Simulation summary

* Pca2_1 HfO₂ (101) slab in vacuum (8 cation layers), bulk P along [001], HF surface density of 1 per 36 Å² on each of the two faces: r2SCAN+rVV10 (remark: not checked against measurements) effective coordination number in cation layer 7, counted from the positively polarized surface 6.2, effective coordination number in cation layer 8, counted from the positively polarized surface 5.5
* Pca2_1 ZrO₂ (011) slab in vacuum (8 cation layers), bulk P along [001], HF surface density of 3 per 38 Å² on each of the two faces: r2SCAN+rVV10 (remark: not checked against measurements) effective coordination number in cation layer 7, counted from the positively polarized surface 6.6, effective coordination number in cation layer 8, counted from the positively polarized surface 6.4
* a free-standing (011) film of 12 cation layers cut from polar orthorhombic (Pca21) Hf0.5Zr0.5O2, polar axis c, Hf and Zr in alternate planes, with 1 × (OH⁻ added on the positive face and H⁺ added on the negative face) per 37 Å² cell: r2SCAN+rVV10 (remark: not checked against measurements) effective coordination number in cation layer 7, counted from the positively polarized surface 6.8, effective coordination number in cation layer 8, counted from the positively polarized surface 6.8, effective coordination number in cation layer 9, counted from the positively polarized surface 6.8, effective coordination number in cation layer 10, counted from the positively polarized surface 6.7, effective coordination number in cation layer 11, counted from the positively polarized surface 6.8, effective coordination number in cation layer 12, counted from the positively polarized surface 5.3
* wurtzite AlN (0001) slab model (space group P63mc, 10 cation layers, no substrate), 2×2 cell, with 1 × (N³⁻ added on the positive face and N³⁻ taken off on the negative face) per 33 Å² cell: r2SCAN+rVV10 (remark: not checked against measurements) effective coordination number in cation layer 7, counted from the positively polarized surface 4.0, effective coordination number in cation layer 8, counted from the positively polarized surface 4.0, effective coordination number in cation layer 9, counted from the positively polarized surface 4.0, effective coordination number in cation layer 10, counted from the positively polarized surface 3.1
* wurtzite ZnO (112̄0) slab model (space group P63mc, 10 cation layers, no substrate), H₂O adsorbed on both faces, 2 per 29 Å² on each: r2SCAN+rVV10 (remark: not checked against measurements; sensitive to the arrangement of H) effective coordination number in cation layer 7, counted from the surface with the higher vacuum level 4.0, effective coordination number in cation layer 8, counted from the surface with the higher vacuum level 4.0, effective coordination number in cation layer 9, counted from the surface with the higher vacuum level 4.0, effective coordination number in cation layer 10, counted from the surface with the higher vacuum level 3.9